Simulation summary

Task: estimate the r2SCAN meta-GGA result for K-doped Σ7 (321)[1̄11] symmetric tilt grain boundary in fcc Au (Au substitutional site, 2.0 Å off the boundary plane, 1 solute/0.95 nm²) (remark: this method missed its lab check).
Answer: segregation energy from a substitutional site in bulk Au (negative if bound) -0.65 eV